Simulation summary

[r2SCAN meta-GGA] Ir1 La1 O6 Sr1 (space group #163): plasma energy ħω_p = 0.96 eV, Fermi-surface rms average of v_F = 1.12 ×10⁵ m/s, resistivity–mean free path product (ρλ) = 62.8 ×10⁻¹⁶ Ω m², lowest plasma frequency ω_p = 0.77 eV, highest plasma frequency ω_p in any direction = 1.27 eV, product of resistivity and electron mean free path along the most favourable axis = 37.3 ×10⁻¹⁶ Ω m²
[r2SCAN meta-GGA] Pd9 Sc1 Te2 (space group #123): Sc-3d N(E_F) per eV per Sc atom = 0.33, Pd-4d N(E_F) per eV per Pd atom = 0.53, Te-5s N(E_F) per eV per Te atom = 0.055, Te-5p N(E_F) per eV per Te atom = 1.03
[r2SCAN meta-GGA] Ir1 Ti5 Zn4 (space group #123): real part ε_1 of the complex permittivity for 633 nm light = -1.4, ε_2 at 633 nm = 23
[r²SCAN+rVV10] Ag2 Eu1 Se4 Si1 (space group #23): hole eff. mass (b direction) = 35 m₀, m*_h,a = 46 m₀